Simulation summary

Within rev-vdW-DF2, the band of the antisymmetric C-H stretch of CH3 bonded to N (the higher in wavenumber of 2 such; 6 modes per cell) at the reacting site after the step B-O-H* + Hf(NMe2)4 → B-O-Hf(NMe2)3* + HNMe2 (earlier: BCl3 binds at O-H and loses Cl as HCl, then H2O replaces the grafted group's Cl with OH, releasing HCl (twice)) on OH-terminated α-cristobalite SiO2(101) with 4.9 single Si-OH groups per nm² (A_cell = 1.6 nm²) (remark: not checked against measurements; the product may have lower forms) is found to have an integrated IR absorption intensity per cell, polarised along the surface normal of 28 km/mol.
Within rev-vdW-DF2, the band of the bend of OH bonded to two Hf (the lower in wavenumber of 2 such; one mode per cell) at the reacting site before the step O-H* + InMe3 → O-InMe2* + CH4 on (-111) facet of monoclinic HfO2 hydroxylated to 2.3 terminal and 2.3 bridging OH sites per nm² (A_cell = 1.3 nm²) (remark: not checked against measurements) is found to have an integrated IR absorption intensity per cell, polarised along the surface normal of 29 km/mol.